Compound & Space group & Method & Result \\
\hline
KBaScWO$_{6}$ & P4/nmm, No. 129 & r2SCAN & bulk modulus B 156 GPa \\
Li$_{4}$MgIn$_{2}$GeTe$_{4}$S$_{4}$ & P$\bar{4}$2m, No. 111 & r2SCAN & calculated density 3.90 g/cc; energy relative to the most stable decomposition products 73 meV atom⁻¹; atomisation energy per atom 3.27 eV per atom \\
CaRu$_{2}$Ge$_{2}$ & Fddd, No. 70 & r2SCAN & calculated density 6.61 g/cc; energy relative to the most stable decomposition products 37 meV atom⁻¹; atomisation energy per atom 5.01 eV per atom; electronic DOS g(E$_{F}$) 0.20 per eV per atom \\
Ca$_{2}$OTe & P4/nmm, No. 129 & r2SCAN & net spin moment 0.00 μB/atom \\